{"formula": "K4Sn2Si3O12", "sg": "R-3c, rhombohedral", "xc": "r2SCAN", "hole self-trapping energy [eV]": 0.782, "depth of the self-trapped hole's level [eV]": 2.24}
{"formula": "ZnHfN2", "sg": "P3m1, trigonal", "xc": "r2SCAN", "remark": "no self-trapped carrier was found", "hole self-trapping energy [eV]": 0.00}
{"formula": "Cd2ZnS3", "sg": "Imm2, orthorhombic", "xc": "r²SCAN+rVV10", "remark": "no self-trapped carrier was found", "hole self-trapping energy [eV]": 0.00}
{"formula": "MgHgSnSe4", "sg": "I-4, tetragonal", "xc": "r²SCAN+rVV10", "remark": "no self-trapped carrier was found", "hole self-trapping energy [eV]": 0.00}
{"formula": "ZnAsS3", "sg": "C2/m, monoclinic", "xc": "r²SCAN+rVV10", "remark": "no self-trapped carrier was found", "hole self-trapping energy [eV]": 0.00}
{"formula": "orthorhombic ZnGeN2", "sg": "Pna21", "xc": "r²SCAN+rVV10", "remark": "no self-trapped carrier was found", "hole self-trapping energy [eV]": 0.00}
{"formula": "MgCdS2", "sg": "Pmc2_1, orthorhombic", "xc": "r²SCAN+rVV10", "remark": "no self-trapped carrier was found", "hole self-trapping energy [eV]": 0.00}
{"formula": "YAG (Y3Al5O12)", "sg": "Ia-3d", "xc": "r2SCAN", "hole self-trapping energy [eV]": 0.663, "depth of the self-trapped hole's level [eV]": 2.06}
{"formula": "NdCuS2", "sg": "P21/c", "xc": "r2SCAN", "remark": "no self-trapped carrier was found", "hole self-trapping energy [eV]": 0.00}
{"formula": "Ba3SiI2", "sg": "Fddd, orthorhombic", "xc": "r²SCAN+rVV10", "remark": "no self-trapped carrier was found", "hole self-trapping energy [eV]": 0.00}
{"formula": "chalcopyrite lithium indium ditelluride", "xc": "r2SCAN", "remark": "no self-trapped carrier was found", "hole self-trapping energy [eV]": 0.00}
{"formula": "wurtz-kesterite Li2ZnSnS4", "xc": "r2SCAN", "remark": "no self-trapped carrier was found", "hole self-trapping energy [eV]": 0.00}
{"formula": "Mg4ZnO5", "sg": "I4/m, tetragonal", "xc": "r2SCAN", "hole self-trapping energy [eV]": 0.484, "depth of the self-trapped hole's level [eV]": 1.21}
{"formula": "Rb3SiO3(NH2)", "sg": "P-1, triclinic", "xc": "r2SCAN", "hole self-trapping energy [eV]": 0.784, "depth of the self-trapped hole's level [eV]": 2.12}
{"formula": "HfSnO4", "sg": "P2/c, monoclinic", "xc": "r2SCAN", "hole self-trapping energy [eV]": 0.692, "depth of the self-trapped hole's level [eV]": 1.89}
{"formula": "CdZn4Se4S", "sg": "Imm2, orthorhombic", "xc": "r²SCAN+rVV10", "remark": "no self-trapped carrier was found", "hole self-trapping energy [eV]": 0.00}
{"formula": "selenium oxydifluoride", "sg": "P2_1, monoclinic", "xc": "r²SCAN+rVV10", "hole self-trapping energy [eV]": 1.32, "depth of the self-trapped hole's level [eV]": 3.07, "hole hopping barrier [eV]": 0.743}
{"formula": "TiSn4O10", "sg": "P-1, triclinic", "xc": "r2SCAN", "hole self-trapping energy [eV]": 0.27, "depth of the self-trapped hole's level [eV]": 1.36}
{"formula": "NASICON Na4Hf2Si3O12", "xc": "r2SCAN", "hole self-trapping energy [eV]": 0.751, "depth of the self-trapped hole's level [eV]": 2.32}
{"formula": "perovskite YGaO3", "xc": "r2SCAN", "hole self-trapping energy [eV]": 0.551, "depth of the self-trapped hole's level [eV]": 1.80}
{"formula": "Ho2O2Se", "sg": "P-3m1, trigonal", "xc": "r²SCAN+rVV10", "remark": "no self-trapped carrier was found", "hole self-trapping energy [eV]": 0.00}
{"formula": "ZnGaPS", "sg": "R3m, rhombohedral", "xc": "r2SCAN", "remark": "no self-trapped carrier was found", "hole self-trapping energy [eV]": 0.00}
{"formula": "4H-carborundum", "sg": "P6_3mc, hexagonal", "xc": "r2SCAN", "remark": "no self-trapped carrier was found", "hole self-trapping energy [eV]": 0.00}
{"formula": "RbInTe2", "sg": "I4/mcm, tetragonal", "xc": "r2SCAN", "remark": "no self-trapped carrier was found", "hole self-trapping energy [eV]": 0.00}